[HSE06] baddeleyite-type HfO₂, vacancy on the O sublattice neighboring a Ti substitutional on Hf, O site with 3 Hf ligands, mean bond length 2.08 Å, net spin moment 2 μB when the charge is 0 and 1 μB when it is -1, metastable geometry at charge -1 (remark: the host also self-traps holes; such energies were too low in their lab check): classical (Franck-Condon) emission energy for radiative hole capture at charge -1 = 3.48 eV, optical ionization energy (vertical) for hole detrapping from charge 0 = 5.44 eV
[HISS] monoclinic ZrO2 in P21/c, Ir on Zr's site, net spin 1 μB at charge -4 and 0 μB at charge -5 (remark: it has rearranged away from the named sites; one charge is never the lowest (negative U); the host also self-traps holes; such values missed their lab check): classical (Franck-Condon) emission energy for radiative hole capture at charge -5 = 4.12 eV
[DD-r2SCAN] hexagonal La₂O₃ in P-3m1, Ni substitutional on La, total magnetic moment 2 μB for q = -1 and 1 μB for q = -2, metastable configuration at q = -1 (remark: it has rearranged away from the named sites; such values missed their lab check): photon energy of vertical emission on electron capture at charge -1, if radiative = 0.73 eV, vertical defect-to-conduction-band transition energy, initial charge -2 = 3.21 eV
[HSE06] AlN, vacancy on the N sublattice neighboring a Si substitutional on Al, total magnetic moment 1 μB for q = -1 and 0 μB for q = -2, metastable configuration at q = -1 (remark: one charge is never the lowest (negative U); such energies were too low in their lab check): photon energy of vertical emission on electron capture at charge -1, if radiative = 0.11 eV, vertical defect-to-conduction-band transition energy, initial charge -2 = 2.09 eV, classical (Franck-Condon) emission energy for radiative hole capture at charge -2 = 3.50 eV, optical ionization energy (vertical) for hole detrapping from charge -1 = 5.49 eV